Relaxed structures from a DFT study of a vacancy of Se next to a vacancy of Zn in ZnSe (F-43m)

They can include metastable forms and reference structures, such as a clean host or a free molecule. Learned potentials proposed many of the starting structures, and made any amorphous part.

A periodic cell (127 Se and 127 Zn atoms), relaxed in HSE06:
254
Lattice="-11.4021 11.4021 11.4021 11.4021 -11.4021 11.4021 11.4021 11.4021 -11.4021" pbc="T T T"
Zn 11.783 8.225 -8.225
Zn 8.224 11.784 -8.224
Se 9.961 7.119 -7.119
Se 7.118 9.961 -7.119
Zn 5.693 5.693 -5.693
Zn 11.407 5.669 -5.669
Zn 8.568 8.568 -5.653
Zn 5.668 11.408 -5.669
Zn 11.389 11.389 -5.674
Se 4.274 4.275 -4.275
Se 9.967 4.268 -4.268
Se 15.678 4.278 -4.278
Se 7.128 7.128 -4.279
Se 12.83 7.131 -4.281
Se 4.267 9.968 -4.268
Se 7.13 12.831 -4.281
Se 4.277 15.678 -4.278
Se 9.979 9.98 -4.248
Zn 17.122 2.858 -2.858
Zn 2.857 17.123 -2.858
Zn 5.672 2.831 -2.831
Zn 11.402 2.843 -2.843
Zn 2.831 5.672 -2.831
Zn 8.543 5.696 -2.838
Zn 14.259 5.7 -2.85
Zn 5.696 8.544 -2.837
Zn 11.414 8.54 -2.831
Zn 2.843 11.402 -2.843
Zn 8.54 11.415 -2.831
Zn 5.7 14.259 -2.849
Se 4.249 1.421 -1.421
Se 9.972 1.424 -1.424
Se 15.685 1.427 -1.428
Se 1.421 4.25 -1.421
Se 7.118 4.272 -1.427
Se 12.826 4.278 -1.428
Se 4.272 7.118 -1.427
Se 9.974 7.124 -1.422
Se 1.424 9.973 -1.424
Se 7.123 9.975 -1.422
Se 4.278 12.826 -1.428
Se 1.427 15.685 -1.428
Se 21.46 1.322 -1.322
Se 1.322 21.461 -1.322
Zn 5.679 0.011 -0.011
Zn 11.394 -0.001 0.001
Zn 17.075 -0.013 0.013
Zn 8.542 2.85 0.001
Zn 14.252 2.85 -0.006
Zn 0.01 5.679 -0.01
Zn 5.685 5.686 0.007
Zn 11.402 5.699 0.006
Zn 2.85 8.542 0.001
Zn 8.549 8.55 0.009
Zn -0.001 11.395 0.001
Zn 5.698 11.402 0.006
Zn 2.85 14.252 -0.005
Zn -0.013 17.075 0.013
Zn 2.772 2.773 0.069
Se 1.322 1.322 1.345
Se 4.272 -1.42 1.42
Se 9.975 -1.426 1.426
Se 15.649 -1.423 1.422
Se 7.121 1.427 1.424
Se 12.824 1.429 1.421
Se 18.515 1.471 1.376
Se -1.421 4.272 1.42
Se 4.263 4.263 1.417
Se 9.973 4.276 1.424
Se 15.665 4.292 1.414
Se 1.427 7.121 1.424
Se 7.122 7.122 1.422
Se 12.823 7.131 1.425
Se -1.426 9.975 1.426
Se 4.276 9.974 1.424
Se 9.976 9.976 1.427
Se 1.428 12.824 1.421
Se 7.131 12.823 1.425
Se -1.423 15.65 1.423
Se 4.292 15.665 1.415
Se 1.471 18.516 1.376
Zn 2.843 0.119 2.743
Zn 0.118 2.843 2.742
Zn 5.692 -2.834 2.834
Zn 17.055 -2.834 2.834
Zn 8.543 0.003 2.843
Zn 5.693 2.861 2.845
Zn 11.397 2.854 2.849
Zn 17.08 2.885 2.836
Zn -2.835 5.692 2.834
Zn 2.86 5.693 2.845
Zn 0.003 8.543 2.843
Zn 2.853 11.397 2.849
Zn -2.834 17.055 2.834
Zn 2.884 17.081 2.835
Zn 11.393 -2.852 2.853
Zn 14.232 0.013 2.862
Zn 8.551 5.706 2.851
Zn 14.247 5.712 2.854
Zn 5.705 8.551 2.851
Zn 11.405 8.559 2.859
Zn -2.853 11.393 2.852
Zn 8.559 11.405 2.859
Zn 0.012 14.233 2.862
Zn 5.712 14.247 2.854
Se 4.274 -4.272 4.272
Se 9.98 -4.28 4.28
Se 15.681 -4.274 4.274
Se 1.471 -1.376 4.288
Se 7.127 -1.427 4.273
Se 12.824 -1.427 4.279
Se 4.284 1.427 4.278
Se 9.977 1.421 4.271
Se 15.682 1.429 4.272
Se -1.376 1.471 4.289
Se -4.272 4.274 4.272
Se 1.427 4.284 4.277
Se 7.128 4.279 4.275
Se 12.828 4.275 4.272
Se -1.427 7.127 4.273
Se 4.279 7.128 4.275
Se 9.975 7.13 4.275
Se -4.28 9.98 4.28
Se 1.421 9.977 4.271
Se 7.129 9.975 4.275
Se -1.428 12.824 4.278
Se 4.274 12.828 4.272
Se -4.275 15.681 4.274
Se 1.428 15.683 4.271
Zn 5.704 -5.699 5.699
Zn 11.394 -5.717 5.716
Zn 8.551 -2.851 5.696
Zn 14.239 -2.858 5.706
Zn 2.884 -2.836 5.723
Zn 5.707 0.006 5.691
Zn 11.396 0 5.704
Zn 8.548 2.845 5.69
Zn -2.836 2.885 5.723
Zn 2.857 2.858 5.682
Zn 14.251 2.857 5.703
Zn -5.699 5.704 5.698
Zn 0.006 5.707 5.69
Zn 5.703 5.704 5.698
Zn 11.408 5.712 5.695
Zn 2.845 8.548 5.69
Zn -2.852 8.551 5.696
Zn 8.568 8.568 5.71
Zn -5.717 11.394 5.716
Zn 0 11.396 5.703
Zn 5.711 11.408 5.695
Zn -2.859 14.24 5.706
Zn 2.857 14.252 5.702
Se 9.985 -7.14 7.14
Se 7.127 -4.274 7.123
Se 12.829 -4.284 7.13
Se 4.292 -1.415 7.139
Se 9.977 -1.429 7.126
Se 1.427 1.427 7.119
Se 7.13 1.426 7.128
Se 12.83 1.424 7.124
Se -1.415 4.292 7.139
Se 4.277 4.278 7.126
Se 9.987 4.263 7.11
Se -4.274 7.127 7.123
Se 1.425 7.13 7.127
Se 7.13 7.13 7.128
Se 12.829 7.125 7.118
Se -7.14 9.985 7.14
Se -1.429 9.978 7.126
Se 4.262 9.987 7.11
Se 9.981 9.982 7.13
Se -4.285 12.829 7.13
Se 1.424 12.83 7.124
Se 7.124 12.829 7.118
Zn 8.557 -5.71 8.541
Zn 8.553 -0.005 8.548
Zn 5.699 2.849 8.545
Zn 2.849 5.7 8.545
Zn 8.566 5.678 8.517
Zn -5.71 8.557 8.542
Zn -0.005 8.553 8.548
Zn 5.678 8.566 8.517
Zn 11.334 -8.63 8.63
Zn 5.712 -2.854 8.557
Zn 11.4 -2.86 8.552
Zn 2.85 0.005 8.552
Zn 0.005 2.85 8.552
Zn 11.407 2.85 8.552
Zn -2.855 5.712 8.557
Zn 11.52 8.66 8.56
Zn -8.63 11.334 8.63
Zn -2.861 11.401 8.552
Zn 2.85 11.407 8.552
Zn 8.659 11.521 8.559
Se 10.026 7.113 9.931
Se 7.113 10.026 9.931
Se 7.124 -7.118 9.975
Se 4.274 -4.272 9.976
Se 9.978 -4.281 9.975
Se 1.428 -1.422 9.98
Se 7.131 -1.425 9.981
Se -1.422 1.429 9.98
Se 4.277 1.428 9.978
Se 9.98 1.422 9.973
Se -4.272 4.275 9.976
Se 1.427 4.278 9.978
Se 7.13 4.28 9.974
Se -7.119 7.125 9.976
Se -1.425 7.131 9.981
Se 4.28 7.13 9.973
Se -4.281 9.979 9.975
Se 1.422 9.981 9.973
Zn 8.224 8.224 11.019
Zn 8.659 -8.559 11.283
Zn -8.56 8.661 11.283
Zn 5.711 -5.695 11.396
Zn 8.559 -2.86 11.399
Zn 2.853 -2.849 11.407
Zn -0.001 -0.001 11.409
Zn 5.698 -0.006 11.402
Zn 2.842 2.843 11.402
Zn 8.54 2.83 11.39
Zn -2.849 2.854 11.407
Zn -5.695 5.712 11.396
Zn -0.007 5.699 11.402
Zn 5.668 5.669 11.396
Zn 2.829 8.54 11.389
Zn -2.86 8.559 11.399
Se 7.129 -4.275 12.828
Se 4.276 -1.424 12.831
Se 1.424 1.424 12.831
Se 7.123 1.422 12.829
Se -1.425 4.276 12.831
Se 4.267 4.268 12.837
Se -4.275 7.13 12.829
Se 1.421 7.124 12.829
Se 7.118 7.118 12.843
Zn 5.705 -2.851 14.253
Zn 2.85 -0.002 14.262
Zn 5.696 2.837 14.26
Zn -0.002 2.85 14.262
Zn -2.851 5.706 14.254
Zn 2.837 5.696 14.261
Se 4.279 -4.275 15.676
Se 1.427 -1.424 15.683
Se -1.424 1.427 15.683
Se 4.272 1.427 15.686
Se -4.275 4.279 15.676
Se 1.427 4.272 15.686
Zn 2.86 -2.845 17.112
Zn 0.01 0.01 17.125
Zn 2.831 2.831 17.132
Zn -2.845 2.861 17.112
Se 1.421 1.421 18.554

A periodic cell (127 Se and 127 Zn atoms, charge -2), relaxed in HSE06:
254
Lattice="-11.4021 11.4021 11.4021 11.4021 -11.4021 11.4021 11.4021 11.4021 -11.4021" pbc="T T T"
Zn 10.93 8.842 -8.842
Zn 8.839 10.937 -8.838
Se 12.696 9.961 -7.275
Se 9.961 12.699 -7.274
Se 9.96 7.166 -7.166
Se 7.166 9.96 -7.166
Se 15.649 7.15 -7.149
Se 7.149 15.65 -7.149
Zn 14.15 8.593 -5.811
Zn 11.399 11.399 -5.776
Zn 8.592 14.151 -5.81
Zn 5.69 5.691 -5.691
Zn 11.385 5.743 -5.743
Zn 17.075 5.721 -5.721
Zn 8.532 8.532 -5.71
Zn 5.743 11.385 -5.743
Zn 5.72 17.076 -5.721
Se 4.269 4.27 -4.269
Se 9.983 4.291 -4.291
Se 15.674 4.281 -4.281
Se 7.117 7.117 -4.264
Se 12.817 7.144 -4.298
Se 4.29 9.984 -4.291
Se 9.976 9.977 -4.295
Se 7.143 12.818 -4.298
Se 4.281 15.675 -4.281
Zn 11.404 2.86 -2.86
Zn 17.119 2.853 -2.853
Zn 14.245 5.716 -2.871
Zn 11.392 8.563 -2.866
Zn 2.859 11.405 -2.86
Zn 8.562 11.393 -2.866
Zn 5.715 14.246 -2.871
Zn 2.852 17.119 -2.853
Zn 5.678 2.832 -2.832
Zn 2.831 5.679 -2.832
Zn 8.55 5.695 -2.847
Zn 5.695 8.551 -2.847
Se 4.258 1.425 -1.424
Se 9.977 1.431 -1.431
Se 15.705 1.415 -1.414
Se 1.424 4.259 -1.424
Se 7.124 4.273 -1.424
Se 12.838 4.276 -1.428
Se 18.536 4.262 -1.415
Se 4.272 7.125 -1.424
Se 9.981 7.128 -1.425
Se 15.676 7.124 -1.43
Se 1.43 9.978 -1.431
Se 7.127 9.982 -1.425
Se 4.276 12.839 -1.428
Se 1.414 15.706 -1.415
Se 7.123 15.676 -1.43
Se 4.261 18.537 -1.415
Zn 20.026 2.762 -0.07
Zn 2.76 20.027 -0.07
Zn 5.662 -0.001 0.001
Zn 11.403 0.004 -0.004
Zn 17.177 -0.003 0.003
Zn 8.543 2.848 0.005
Zn 14.277 2.844 -0.003
Zn -0.001 5.663 0.001
Zn 5.691 5.692 0.008
Zn 11.409 5.699 0
Zn 17.113 5.684 -0.009
Zn 2.847 8.544 0.005
Zn 14.252 8.549 -0.004
Zn 8.554 8.554 0.002
Zn 0.003 11.404 -0.004
Zn 5.699 11.41 0
Zn 2.844 14.277 -0.003
Zn 8.548 14.253 -0.004
Zn 5.683 17.113 -0.009
Zn -0.003 17.178 0.004
Zn 2.782 2.783 0.068
Se 1.338 1.339 1.326
Se 4.248 -1.419 1.419
Se 9.972 -1.421 1.422
Se 15.696 -1.425 1.426
Se 18.676 1.296 1.441
Se 7.119 1.427 1.427
Se 12.831 1.427 1.424
Se -1.419 4.25 1.419
Se 15.727 4.23 1.435
Se 4.271 4.272 1.424
Se 9.978 4.277 1.426
Se 1.426 7.12 1.427
Se 7.127 7.128 1.426
Se 12.843 7.112 1.431
Se -1.422 9.973 1.422
Se 4.276 9.978 1.426
Se 9.98 9.981 1.429
Se 1.426 12.832 1.424
Se 7.112 12.844 1.431
Se -1.426 15.697 1.426
Se 4.229 15.728 1.435
Se 1.294 18.677 1.441
Zn 5.672 -2.822 2.822
Zn 11.399 -2.848 2.848
Zn 14.268 -0.009 2.84
Zn 2.76 0.07 2.778
Zn 17.212 2.749 2.81
Zn 0.07 2.762 2.777
Zn -2.823 5.673 2.822
Zn 14.286 5.67 2.845
Zn -2.849 11.4 2.848
Zn -0.01 14.269 2.84
Zn 5.669 14.287 2.845
Zn 2.748 17.214 2.809
Zn 17.111 -2.87 2.87
Zn 8.543 0.011 2.855
Zn 5.684 2.853 2.859
Zn 11.405 2.851 2.853
Zn 2.852 5.685 2.859
Zn 8.553 5.706 2.859
Zn 0.01 8.544 2.855
Zn 11.412 8.548 2.858
Zn 5.705 8.554 2.859
Zn 2.85 11.406 2.853
Zn 8.547 11.413 2.858
Zn -2.87 17.112 2.87
Se 9.976 -4.274 4.274
Se 15.666 -4.285 4.285
Se 7.12 -1.423 4.273
Se 12.826 -1.42 4.275
Se 4.261 1.415 4.267
Se 9.971 1.442 4.29
Se 15.7 1.416 4.259
Se 1.415 4.262 4.268
Se 7.126 4.284 4.287
Se 12.831 4.274 4.278
Se -1.423 7.121 4.273
Se 4.283 7.127 4.287
Se 9.979 7.129 4.281
Se 15.685 7.115 4.275
Se -4.275 9.977 4.274
Se 1.441 9.972 4.29
Se 7.128 9.98 4.281
Se -1.421 12.827 4.275
Se 4.273 12.832 4.278
Se -4.285 15.666 4.285
Se 1.415 15.701 4.259
Se 7.114 15.686 4.275
Zn 11.393 -5.71 5.71
Zn 14.249 -2.851 5.707
Zn 8.543 -2.848 5.697
Zn 5.683 0.009 5.691
Zn 11.402 0.007 5.703
Zn 14.273 2.843 5.687
Zn 2.852 2.853 5.685
Zn 8.557 2.884 5.733
Zn 0.008 5.684 5.691
Zn 5.72 5.721 5.729
Zn 11.41 5.711 5.718
Zn -2.849 8.544 5.697
Zn 14.254 8.544 5.718
Zn 2.884 8.558 5.733
Zn 8.579 8.58 5.729
Zn -5.711 11.394 5.71
Zn 0.007 11.403 5.703
Zn 5.711 11.411 5.718
Zn -2.852 14.249 5.707
Zn 2.843 14.273 5.687
Zn 8.543 14.255 5.718
Se 9.978 -7.13 7.13
Se 7.114 -4.275 7.118
Se 12.826 -4.277 7.129
Se 4.229 -1.434 7.077
Se 9.975 -1.424 7.125
Se 1.414 1.415 7.099
Se 7.123 1.43 7.128
Se 12.83 1.437 7.126
Se -1.435 4.23 7.077
Se 4.281 4.281 7.129
Se -4.276 7.115 7.118
Se 1.429 7.124 7.128
Se 12.817 7.135 7.14
Se -7.131 9.979 7.13
Se -1.425 9.976 7.126
Se -4.278 12.827 7.129
Se 1.436 12.83 7.126
Se 7.134 12.817 7.14
Se 9.967 4.325 7.172
Se 7.149 7.149 7.155
Se 4.325 9.968 7.173
Se 9.983 9.983 7.153
Zn 8.543 -5.717 8.55
Zn 5.669 -2.844 8.518
Zn 2.844 0.003 8.527
Zn 0.002 2.845 8.527
Zn -2.845 5.67 8.518
Zn -5.719 8.544 8.55
Zn 11.334 -8.619 8.619
Zn 11.397 -2.858 8.554
Zn 8.548 0.004 8.551
Zn 5.715 2.871 8.559
Zn 11.404 2.875 8.558
Zn 2.871 5.716 8.559
Zn 0.003 8.549 8.552
Zn 11.472 8.625 8.64
Zn -8.62 11.334 8.619
Zn -2.859 11.397 8.555
Zn 2.874 11.405 8.558
Zn 8.624 11.472 8.641
Zn 8.592 5.811 8.653
Zn 5.81 8.593 8.654
Se 9.974 -4.282 9.976
Se 1.426 -1.423 9.973
Se 7.112 -1.43 9.96
Se -1.424 1.427 9.973
Se 4.276 1.428 9.965
Se 9.978 1.43 9.976
Se 1.428 4.276 9.966
Se 7.143 4.298 9.987
Se -1.431 7.113 9.961
Se 4.298 7.144 9.987
Se -4.283 9.975 9.976
Se 1.429 9.979 9.976
Se 10.075 -10.063 10.064
Se 9.961 7.274 10.106
Se 7.274 9.961 10.106
Se -10.064 10.076 10.063
Zn 8.547 -2.858 11.391
Zn 0.003 0.004 11.401
Zn 5.699 0 11.395
Zn 2.859 2.86 11.399
Zn 8.562 2.867 11.412
Zn 0 5.7 11.395
Zn 5.743 5.743 11.419
Zn -2.859 8.548 11.391
Zn 2.866 8.562 11.412
Zn 8.839 8.839 11.868
Se 7.129 -4.281 12.825
Se 4.276 -1.426 12.826
Se 1.43 1.431 12.826
Se 7.127 1.425 12.822
Se -1.427 4.277 12.826
Se 4.29 4.291 12.821
Se -4.282 7.129 12.825
Se 1.424 7.128 12.823
Se 7.166 7.166 12.844
Zn 5.705 -2.859 14.251
Zn 2.847 -0.005 14.261
Zn -0.005 2.848 14.261
Zn 5.695 2.847 14.253
Zn -2.86 5.706 14.251
Zn 2.847 5.696 14.253
Se 1.426 -1.427 15.685
Se -1.428 1.427 15.685
Se 4.272 1.425 15.68
Se 1.424 4.273 15.68
Zn -0.001 -0.001 17.141
Zn 2.831 2.832 17.126
Se 1.424 1.425 18.545

A periodic cell (127 Se and 127 Zn atoms, charge +1, net moment 1 μB), relaxed in DD-r2SCAN (15.6% exact exchange):
254
Lattice="-11.328 11.328 11.328 11.328 -11.328 11.328 11.328 11.328 -11.328" pbc="T T T"
Zn 8.509 8.51 -5.62
Zn 11.316 11.317 -5.625
Se 4.25 4.25 -4.25
Se 7.081 7.082 -4.254
Se 12.744 7.081 -4.256
Se 7.081 12.744 -4.256
Se 15.576 4.247 -4.25
Se 9.914 9.914 -4.226
Zn 11.33 2.825 -2.826
Zn 8.495 5.665 -2.825
Zn 14.166 5.661 -2.831
Zn 5.664 8.495 -2.826
Zn 11.341 8.486 -2.813
Zn 2.824 11.33 -2.826
Zn 8.485 11.341 -2.813
Zn 5.66 14.167 -2.831
Se 9.911 1.415 -1.415
Se 15.575 1.42 -1.42
Se 7.08 4.248 -1.419
Se 12.74 4.253 -1.42
Se 4.248 7.08 -1.419
Se 9.911 7.08 -1.415
Se 1.414 9.912 -1.415
Se 7.08 9.911 -1.415
Se 4.253 12.741 -1.42
Se 1.42 15.576 -1.42
Zn 2.862 2.863 -0.077
Zn 5.674 0.013 -0.012
Zn 11.324 -0.002 0.001
Zn 8.502 2.839 -0.001
Zn 14.153 2.835 -0.006
Zn 0.013 5.674 -0.012
Zn 5.67 5.67 -0.009
Zn 11.33 5.667 0.005
Zn 2.838 8.502 -0.001
Zn 8.498 8.498 0.006
Zn -0.002 11.325 0.001
Zn 5.666 11.33 0.005
Zn 11.326 11.326 0.008
Zn 2.835 14.154 -0.006
Se 7.088 1.419 1.413
Se 12.738 1.424 1.413
Se 18.379 1.468 1.362
Se 4.247 4.247 1.412
Se 9.912 4.255 1.418
Se 15.554 4.271 1.405
Se 1.418 7.089 1.413
Se 7.079 7.08 1.418
Se 12.737 7.089 1.417
Se 4.254 9.912 1.418
Se 9.911 9.912 1.419
Se 1.424 12.738 1.413
Se 7.089 12.738 1.417
Se 4.271 15.554 1.405
Se 1.467 18.38 1.362
Se 1.493 1.493 1.452
Zn 2.887 -0.038 2.779
Zn 8.502 0 2.827
Zn 14.135 0.013 2.84
Zn 5.677 2.836 2.819
Zn 11.327 2.843 2.836
Zn -0.039 2.887 2.779
Zn 16.953 2.874 2.819
Zn 2.836 5.677 2.819
Zn 8.502 5.673 2.837
Zn 14.148 5.681 2.84
Zn -0.001 8.502 2.827
Zn 5.673 8.502 2.837
Zn 11.329 8.505 2.843
Zn 2.843 11.327 2.836
Zn 8.505 11.33 2.843
Zn 0.013 14.136 2.84
Zn 5.681 14.148 2.84
Zn 2.874 16.953 2.819
Zn 19.46 0.367 3.146
Zn 0.367 19.46 3.146
Se 7.085 -1.418 4.242
Se 12.738 -1.416 4.247
Se 4.24 1.415 4.225
Se 9.915 1.416 4.244
Se 15.575 1.421 4.242
Se 1.414 4.241 4.225
Se 7.079 4.251 4.245
Se -1.419 7.086 4.242
Se 4.25 7.079 4.245
Se 1.415 9.915 4.244
Se -1.417 12.738 4.247
Se 1.42 15.576 4.242
Se 9.916 -4.256 4.255
Se 1.437 -1.391 4.255
Se 18.389 -1.44 4.255
Se -1.391 1.438 4.255
Se 12.741 4.259 4.255
Se 9.911 7.089 4.258
Se -4.257 9.916 4.255
Se 7.088 9.911 4.258
Se 4.259 12.741 4.255
Se -1.441 18.39 4.255
Zn 11.322 -5.681 5.68
Zn 2.874 -2.839 5.691
Zn 8.5 -2.836 5.662
Zn 14.146 -2.834 5.662
Zn 5.672 -0.005 5.65
Zn 11.324 0.001 5.665
Zn 16.951 0.006 5.694
Zn 2.831 2.831 5.65
Zn 8.497 2.828 5.653
Zn 14.155 2.841 5.665
Zn -2.84 2.874 5.691
Zn -0.006 5.673 5.65
Zn 5.667 5.668 5.662
Zn 11.336 5.689 5.676
Zn -2.836 8.501 5.662
Zn 2.827 8.497 5.653
Zn 8.515 8.516 5.686
Zn 0 11.324 5.665
Zn 5.689 11.336 5.676
Zn -2.835 14.146 5.662
Zn 2.84 14.155 5.665
Zn 0.006 16.951 5.694
Se 9.919 -7.096 7.101
Se 7.08 -4.245 7.076
Se 12.74 -4.246 7.077
Se 4.258 -1.405 7.084
Se 9.911 -1.415 7.078
Se 15.565 -1.425 7.086
Se 1.417 1.417 7.071
Se 7.075 1.418 7.07
Se 12.746 1.415 7.077
Se 4.244 4.245 7.067
Se 9.921 4.238 7.067
Se 15.575 4.249 7.078
Se -1.406 4.259 7.084
Se -4.246 7.08 7.076
Se 1.418 7.076 7.07
Se 7.084 7.084 7.085
Se 12.738 7.103 7.105
Se -7.096 9.92 7.101
Se -1.416 9.911 7.078
Se 4.238 9.922 7.067
Se 9.926 9.926 7.107
Se -4.247 12.741 7.077
Se 1.415 12.747 7.077
Se 7.103 12.738 7.105
Se -1.426 15.566 7.086
Zn 8.499 -5.668 8.486
Zn 14.156 -5.663 8.489
Zn 5.673 -2.836 8.5
Zn 11.326 -2.832 8.495
Zn 2.833 0.002 8.501
Zn 8.492 -0.004 8.488
Zn 0.002 2.833 8.501
Zn 5.66 2.83 8.488
Zn 11.332 2.827 8.495
Zn 8.51 5.642 8.465
Zn -2.836 5.674 8.5
Zn 2.829 5.66 8.488
Zn 14.163 5.678 8.489
Zn -5.669 8.499 8.486
Zn -0.005 8.493 8.488
Zn 5.642 8.511 8.465
Zn 11.431 8.624 8.549
Zn -2.832 11.326 8.495
Zn 2.826 11.332 8.495
Zn 8.624 11.432 8.549
Zn -5.664 14.156 8.489
Zn 5.677 14.163 8.489
Se 7.069 -7.065 9.907
Se 12.733 -7.073 9.892
Se 4.242 -4.24 9.907
Se 9.909 -4.245 9.908
Se 1.417 -1.411 9.913
Se 7.079 -1.412 9.911
Se -1.412 1.418 9.913
Se 4.248 1.42 9.91
Se 9.911 1.412 9.905
Se -4.241 4.243 9.907
Se 1.419 4.248 9.91
Se 7.081 4.252 9.905
Se -7.066 7.07 9.907
Se -1.412 7.079 9.911
Se 4.252 7.082 9.905
Se 9.96 7.072 9.881
Se -4.246 9.909 9.908
Se 1.411 9.911 9.905
Se 7.071 9.961 9.881
Se -7.074 12.733 9.892
Se 10.027 -9.993 10.069
Se -9.994 10.027 10.069
Zn 8.162 8.162 10.964
Zn 8.569 -8.495 11.21
Zn -8.496 8.569 11.21
Zn 5.663 -5.652 11.324
Zn 2.832 -2.829 11.333
Zn 8.497 -2.831 11.324
Zn 5.658 -0.005 11.328
Zn -2.829 2.833 11.334
Zn 2.821 2.821 11.328
Zn 8.48 2.808 11.314
Zn 5.625 5.625 11.321
Zn 11.315 5.621 11.337
Zn -5.652 5.663 11.324
Zn -0.006 5.658 11.328
Zn -2.831 8.497 11.324
Zn 2.807 8.481 11.314
Zn 5.621 11.315 11.337
Se 9.884 -7.051 12.72
Se 7.07 -4.235 12.742
Se 4.242 -1.411 12.747
Se 9.907 -1.414 12.743
Se 1.412 1.413 12.748
Se 7.073 1.412 12.745
Se -1.412 4.243 12.747
Se 9.912 4.214 12.739
Se -4.235 7.07 12.742
Se 1.411 7.073 12.745
Se -7.051 9.885 12.72
Se -1.414 9.908 12.743
Se 4.214 9.913 12.739
Se 4.235 4.236 12.753
Se 7.062 7.063 12.765
Zn 8.505 5.605 14.141
Zn 5.604 8.505 14.141
Zn 8.483 -5.644 14.155
Zn 5.657 -2.824 14.165
Zn 2.827 -0.001 14.171
Zn 8.489 -0.006 14.162
Zn -0.002 2.827 14.171
Zn 5.654 2.816 14.167
Zn -2.824 5.657 14.165
Zn 2.815 5.655 14.167
Zn -5.645 8.484 14.155
Zn -0.007 8.489 14.163
Se 7.075 -7.077 15.57
Se 4.244 -4.242 15.581
Se 1.415 -1.414 15.586
Se -1.414 1.416 15.586
Se 4.241 1.416 15.587
Se -4.242 4.244 15.581
Se 1.415 4.241 15.587
Se 7.078 4.246 15.574
Se -7.077 7.076 15.57
Se 4.245 7.078 15.574
Zn 5.658 -5.656 16.994
Zn 2.834 -2.825 17.008
Zn 0.011 0.012 17.013
Zn 5.646 -0.006 17.008
Zn -2.826 2.835 17.007
Zn 2.815 2.815 17.018
Zn -5.656 5.658 16.994
Zn 5.658 5.659 16.992
Se 1.413 1.413 18.44
Zn 2.756 -0.066 19.893
Zn -0.067 2.756 19.893
